Simulation summary

[r2SCAN on HSE06 geometries] GaN, Be_Ga-Ca_Ga pair, charge -1, spin 1/2, about C1 symmetry, nucleus: Ga with 4 N at 1.91 to 1.98 Å, 1.98 Å from the atom with the most spin (remark: the isotropic part lacks core polarization; in a test radical the isotropic part was over 25% off the all-electron value): isotropic ⁶⁹Ga hyperfine coupling a = -86.5 MHz, axial ⁶⁹Ga hyperfine coupling b (A∥ = a + 2b) = -2.89 MHz
[HSE06] GaP, point defect P_Ga, charge -1, spin 1/2, about C3v symmetry, nucleus: Ga with 4 P at 2.35 to 2.37 Å, 3.11 Å from the atom with the most spin, mean of 3 alike (remark: the isotropic part lacks core polarization): isotropic ⁶⁹Ga hyperfine coupling a = -21.5 MHz, axial ⁶⁹Ga hyperfine coupling b (A∥ = a + 2b) = -1.66 MHz
[DD-PBE0 on HSE06 geometries] β-Ga2O3 (C2/m), Mg on Ga's site next to Mg on Ga's site, charge 0, spin 1, on the Ga site with 4 O at a mean 1.84 Å and the Ga site with 6 O at a mean 2.00 Å, about C1 symmetry, nucleus: Ga with 4 O at 1.82 to 1.88 Å, 1.88 Å from the atom with the most spin (remark: the isotropic part lacks core polarization): isotropic ⁶⁹Ga hyperfine coupling a = -38.2 MHz, axial ⁶⁹Ga hyperfine coupling b (A∥ = a + 2b) = -0.57 MHz